First-principles data

crystal  case  method  remark  monolayer thickness (from the uncoated surface's top atom to the molecules', not counting H) [Å]
bare anatase TiO$_{2}$(101) slab  ordered monolayer of the thiol C8H18S (R-SH → RS* + H*, R = octyl, H* on a surface anion), 2.58 molecules per nm², 1 per cell  rev-vdW-DF2  this kind of calculation missed its lab check; protons moved, so the layer isn't quite the equation's product  6.3
bare (111)-oriented Cu$_{2}$O surface  ordered monolayer of the alcohol C8H18O (R-OH → RO* + H*, R = octyl, H* on a surface anion), 3.23 molecules per nm², 1 per cell  rev-vdW-DF2  this kind of calculation missed its lab check; a non-stoichiometric surface may be more stable; protons moved, so the layer isn't quite the equation's product; includes a rearrangement of the surface  7.0
bare Cu(111) surface  ordered monolayer of the phosphonic acid C18H39O3P (R-PO(OH)2 → RPO3* + H2, R = octadecyl), 3.64 molecules per nm², 1 per cell  rev-vdW-DF2  this kind of calculation missed its lab check  17.4
hydroxylated α-Al2O3(0001), with 15.3 bridging OH per nm²  ordered monolayer of the aminosilane C22H49NSi (O-H* + R-SiMe2(NMe2) → O-SiMe2R* + HNMe2, R = octadecyl), 2.04 molecules per nm², 2 per cell  rev-vdW-DF2  this kind of calculation missed its lab check  11.8
α-quartz SiO2(0001) with 9.7 geminal silanols per nm²  ordered monolayer of the aminosilane C14H16F17NSi (O-H* + R-SiMe2(NMe2) → O-SiMe2R* + HNMe2, R = 1H,1H,2H,2H-perfluorodecyl), 3.25 molecules per nm², 2 per cell  rev-vdW-DF2  this kind of calculation missed its lab check  15.8
bare (100)-oriented TiN surface  ordered monolayer of the carboxylic acid C13H26O2 (R-COOH → RCOO* + ½ H2, R = dodecyl), 3.74 molecules per nm², 1 per cell  rev-vdW-DF2  this kind of calculation missed its lab check  12.9
bare Ag(111) surface  ordered monolayer of the phosphonic acid C18H39O3P (R-PO(OH)2 → RPO3H* + ½ H2, R = octadecyl), 3.97 molecules per nm², 2 per cell  rev-vdW-DF2  this kind of calculation missed its lab check  18.7
bare Mo(110) surface  ordered monolayer of the thiol C6H5F9S (R-SH → RS* + ½ H2, R = 1H,1H,2H,2H-perfluorohexyl), 2.86 molecules per nm², 1 per cell  rev-vdW-DF2  this kind of calculation missed its lab check  8.1